DFT results

NaIrSeS (P3m1) by r²SCAN+rVV10 -> incompressibility 75 GPa